DFT results

Calculations on P on O's site in monoclinic HfO2 (P21/c) (on the O site with 4 Hf neighbours at a mean 2.20 Å, net spin 0 μB at charge +3 and 1 μB at charge +2, in a metastable form at charge +2) with hybrid DFT (HSE06) (remark: it has rearranged away from the named sites; one charge is never the lowest (negative U); the host also self-traps holes; such energies were too low in their lab check) yield a vertical emission energy if radiative (hole capture at charge +2) of 3.31 eV and a vertical photoionization energy (hole release from charge +3) of 5.50 eV.